DFT results

Calculations on Y2MoTe3O12 in Pnma with hybrid DFT (HSE06) yield a calculated minimum vertical gap between the valence and conduction bands of 4.09 eV.
Calculations on zinc selenide with hybrid DFT (HSE06) yield a calculated band gap E_g of 2.42 eV. When it is measured, the band gap is 2.7 eV (p-type).
With r²SCAN+rVV10, we obtain for AgFSrTe in P4/nmm a magnetic moment per atom of 0.00 μ_B/atom.
Calculations on AlInSe₄Zn in I-4 with hybrid DFT (HSE06) yield a calculated band gap E_g of 2.43 eV.
Calculations on CuNi₃O₆ in P-1 with DFT (r2SCAN) (remark: the magnetic order is undecided) yield a magnetic moment per atom of 0.10 μ_B/atom.
With AMSET (on r²SCAN's bands), we obtain for AgCd2BO4 in I-42m a μ_e in the photodiode of 99.7 cm2/V·s and a photodiode hole mobility μ_h of 4.6 cm2/V·s.
Calculations on Cd₂Mg₂SeTe₃ in P-4m2 with r²SCAN+rVV10 yield a ΔE_f of -0.86 eV atom⁻¹.
Calculations on InTe in Pm-3m with r²SCAN+rVV10 yield a photon-energy span of the hyperbolic band of 0.00 eV, a CIELAB chroma of 29, a L* value of 67.2, a colour coordinate a* of 21, a b* of -20 and a lowest of the three principal plasma energies of 6.50 eV.
Calculations on BiInTi₆ in Pm-3 with DFT (PBEsol) yield a K_0 of 119 GPa.
Calculations on BaP₂Si in C2/c with r²SCAN+rVV10 yield a magnetic moment per atom of 0.00 μ_B/atom.
With DFT (r2SCAN), we obtain for CuInMg₂Se₄ in Pmn2₁ a ΔE_f of -0.99 eV atom⁻¹.
Calculations on a (100)-oriented surface of Cr₄MgMnO₈ in F-43m with r²SCAN+U (remark: may be polar) yield a surface formation energy of 2.03 J/m^2.
Calculations on Ag₂GeTe₄Zn in I-4 (temperature: 600, bands: hse06, carriers: holes, doping: 19) with perturbation theory (r²SCAN) yield an ε_∞ (AMSET input) of 11.8.
Calculations on C₃Sc₂W₂ in C2/m with DFT (r2SCAN) yield a calculated band gap E_g of 0.00 eV.
With DFT (r2SCAN), we obtain for AlCa₂Cu₃Ge₄ in P-4m2 a ΔE_f of -0.43 eV atom⁻¹.
Calculations on Ga₂La₅Rh in Pbam with r²SCAN with the coupling to phonons yield a γ (r2SCAN, with SOC correction if any) of 38.72 mJ/(mol K²).
With r²SCAN's bands fitted to HSE06's (with spin-orbit coupling), we obtain for CaGe₂O₁₀SrTi₂ in P2₁ an input bandgap (HSE06+SOC) of 4.52 eV.
Calculations on NdZnSbO in P4/nmm with HSE06 with spin-orbit coupling where it matters, over all directions (remark: without spin-orbit coupling) yield an electron band mass of 0.20 m0.
With r²SCAN+rVV10, we obtain for HgRb₂S₄Sn in C2 a magnetic moment per atom of 0.00 μ_B/atom.
With DFT (r2SCAN), we obtain for MgTi₃ in P6₃/mmc a cell volume per atom of 18.6 A^3/atom.
Calculations on Nb2GaC MAX phase in P63/mmc with DFT (r2SCAN) yield a r2SCAN resistivity of a square wire of width 8 nm at 300 K, including any spin-orbit correction of 28.9 μΩ·cm, an electron transport relaxation time τ_tr at 300 K (Drude model, r2SCAN, incl. any SOC correction) of 9.9 fs, a phonon contribution to the resistivity at 77 K from Ziman's formula with the r2SCAN functional and any spin-orbit coupling (SOC) correction of 2.92 μΩ·cm, a r²SCAN intraband plasma frequency with spin-orbit coupling correction, if any of 4.58 eV, a temperature coefficient of the phonon-limited resistivity at 300 K (r2SCAN, with any spin-orbit correction) of 0.400 % per K and a ratio of the resistivity along the least conductive direction to that along the most conductive of 2.75.
Calculations on Ga₂OY₄ in I4/mmm with DFT (r2SCAN) yield a ΔE_f of -1.32 eV atom⁻¹.
Calculations on Cu₂La₃ in I4/mmm with DFT (r2SCAN) yield a ΔE_f of -0.09 eV atom⁻¹.
With vdW-DF3-opt2, we obtain for zincblende aluminum phosphide a magnetic moment per atom of 0.00 μ_B/atom.